- gas-phase reaction Al(CH3)2Cl → Al(CH3)Cl + CH3: rev-vdW-DF2//PBE0-D3(BJ) (remark: not checked against measurements) enthalpy change for the reaction at 298 K 327.5 kJ mol⁻¹
- gas-phase reaction MoCp2Cl2 → MoCp2Cl + Cl: PBE0-D3(BJ) (remark: not checked against measurements) enthalpy change for the reaction at 298 K 280.2 kJ mol⁻¹, ΔS at 298 K and 1 bar 145 J/(mol K)